Formula & Symmetry & Method & Elastic constant C44 [GPa] & Poisson's ratio (Hill average) & Longitudinal speed of sound in a polycrystal [km/s] & Transverse speed of sound in a polycrystal [km/s] & Elastic Debye temperature [K] \\
\hline
In2N4ScY & I-4m2, tetragonal & MACE-MPA-0 (machine-learned potential) & 108.2 & 0.268 & 6.631 & 3.732 & 524.3 \\
B2 nickel beryllide & - & PBEsol & 149.1 & 0.283 & 7.117 & 3.913 & 633.3 \\